Relaxed structures from a DFT study of a free-standing (-111) film of 3 cation layers cut from monoclinic (P21/c) Hf0.5Zr0.5O2; Hf and Zr in alternate planes, with 4 × (O replaced by 2 F) on each face per 44 Å² cell

They can include metastable forms, forms that only their symmetry keeps from distorting, and reference structures, such as a clean host or a free molecule. Many lattices were held, and may come from another functional. Learned potentials proposed many of the starting structures, and made any amorphous part.

A film (16 F, 6 Hf, 16 O and 6 Zr atoms), relaxed in r2SCAN+rVV10:
44
Lattice="6.7262 0 0 3.2387 6.5365 0 0 0 25.4" pbc="T T F"
F 3.732 4.401 6.997
F 1.608 1.91 7.813
F 4.079 1.11 8.131
F 5.689 5.733 8.218
F 8.337 4.558 8.455
O 5.516 3.357 8.868
Zr 3.767 4.605 8.855
O 0.143 0.098 9.085
Zr 2.107 0.928 9.36
Hf 5.474 1.473 9.53
F 3.302 2.669 9.811
Hf 6.926 4.364 9.875
F 7.337 6.467 10.186
O 7.383 2.335 10.263
O 5.136 5.347 10.493
F 9.039 4.7 10.759
O 5.195 1.83 11.491
O 2.345 1.113 11.835
O 6.919 4.236 12.012
Zr 7.136 2.013 12.398
Hf 5.357 5.634 12.505
O 3.44 6.52 12.587
O 4.05 4.063 12.812
Zr 8.843 4.968 12.914
Hf 3.824 2.048 13.038
O 7.256 6.378 13.411
O 1.906 2.951 13.618
O 5.747 2.207 13.955
F 5.127 5.855 14.633
O 9.074 5.285 14.928
O 3.555 1.742 15.153
F 6.904 4.113 15.223
F 0.957 1.358 15.631
Zr 7.262 6.251 15.558
Zr 5.479 2.608 15.921
Hf 2.125 3.126 16.055
O 4.06 3.971 16.329
Hf 3.688 5.991 16.544
O 5.442 0.712 16.57
F 5.804 5.998 16.949
F 8.539 4.853 17.192
F 6.945 2.955 17.283
F 2.657 2.13 17.586
F 3.72 6.215 18.403

A film (16 F, 6 Hf, 16 O and 6 Zr atoms), relaxed in r2SCAN+rVV10:
44
Lattice="6.7262 0 0 3.2387 6.5365 0 0 0 25.1" pbc="T T F"
F 3.751 4.378 7.005
F 1.644 1.838 7.785
F 4.115 1.035 8.119
F 5.744 5.67 8.215
F 8.345 4.516 8.452
O 5.523 3.311 8.856
Zr 3.775 4.561 8.867
O 0.157 0.056 9.065
Zr 2.132 0.862 9.339
Hf 5.49 1.432 9.52
F 3.336 2.591 9.793
Hf 6.913 4.343 9.862
O 7.41 2.296 10.224
F 7.383 6.427 10.207
O 5.149 5.324 10.489
F 2.337 4.595 10.736
O 5.24 1.843 11.493
O 2.369 1.095 11.798
O 6.932 4.183 12.001
Zr 7.211 1.966 12.3
O 3.422 6.473 12.435
Hf 5.368 5.601 12.602
Zr 8.853 4.957 12.845
O 4.091 4.01 12.878
Hf 3.822 1.985 13.006
O 7.343 6.365 13.319
O 1.898 2.914 13.587
F 5.849 1.989 13.937
O 5.121 6.272 14.54
O 9.031 5.213 14.899
F 6.605 4.088 15.02
O 3.668 1.814 15.064
Zr 7.104 6.159 15.494
Hf 2.168 3.193 15.792
F 4.248 4.207 15.842
O 7.464 1.856 16.126
Hf 3.76 6.316 16.178
Zr 5.452 2.56 16.357
O 5.344 0.581 16.522
F 7.891 4.536 16.968
F 5.747 6.337 16.984
F 3.28 2.591 17.335
F 3.552 5.569 17.903
F 5.797 3.142 18.095
